DFT results

Crystal	Space group	System	Functional	Result
YPt2Ge2	P4/nmm	at 12 GPa	rev-vdW-DF2	calculated band gap 0.00 eV
lanthanum yttrium oxide (LaYO₃)	R-3	-	SCAN	calculated minimum direct energy gap 4.909 eV
TiAuAg	I4mm	lattice fixed to that of ScAuAg	LDA	calculated band gap 0.00 eV
Mg4CuGa	I422	+1.6% biaxial strain in the (110) plane	HSE	calculated band gap 0.00 eV